First-principles data

compound  system  functional  remark  thermodynamic charge-state transition energy (-2/-3) from the valence band top of In₀.₅Ga₀.₅As [eV]
Ga-site vacancy close to the Al₂O₃/In₀.₅Ga₀.₅As(001) interface (As-terminated substrate)  5.4 Å into the In0.5Ga0.5As from interface 2, the lower As-terminated (001) face of In0.5Ga0.5As against Al2O3, at a site bonded to 4 As  TASK  one site in one model; a metastable level in HSE06; the same calculation in HSE06 missed its lab check  0.58